Sc2PdAu in No. 123 | DFT-LDA | average DOS within approximately ±0.4 eV of the Fermi level: 0.806 states/eV per atom
Zr2WSi2 in No. 127 | r²SCAN | mean atomic volume: 17.0 A^3/atom
GeBiSbSe4, sheet | GGA-PBEsol | ΔH_f: -0.25 eV atom⁻¹
ZnCN2 in R-3m | rev-vdW-DF2 | density: 4.090 g/cm3 | average nearest-neighbor distance: 1.471 Å | lattice parameter along the a axis: 3.245 Å | c-axis length: 14.07 Å | avg. NN distance at the Zn site (2 neighbors): 2.178 Å
CuNCO in Cm, +2.4% uniaxial strain along [010] | r²SCAN+rVV10 | mean atomic volume: 12.6 A^3/atom
Rb3MnCl5 in No. 140 | HSE | polycrystalline shear modulus in the Voigt-Reuss-Hill approximation: 6.87 GPa | Young's modulus (Voigt–Reuss–Hill average): 17.41 GPa | C11: 18.15 GPa | C12: 7.35 GPa | C13: 10.30 GPa | C33: 20.91 GPa
Rb2KAg3Sb2 in No. 166 | HSE (remark: doubtful: it includes the strain energy of another functional's geometry) | ΔH_f: -0.39 eV atom⁻¹
Rh3IrAl4 in No. 123, (110) plane strained biaxially by -2% | CHGNet 0.3.0 (machine-learned potential) | mean atomic volume: 13.4 A^3/atom
YBrClI in P-1, -1% uniaxial strain along [010] | r²SCAN+D3(BJ) | mean atomic volume: 30.5 A^3/atom
La3LuIn4 in No. 123 | BLYP (remark: doubtful: it includes the strain energy of another functional's geometry) | ΔH_f: -0.36 eV atom⁻¹
Hg5SnSe4Te2 in No. 25 | HSE | calculated electronic band gap: 0.00 eV
PtCuO2 in No. 166 | SevenNet-0 (machine-learned potential) | bulk modulus B: 153 GPa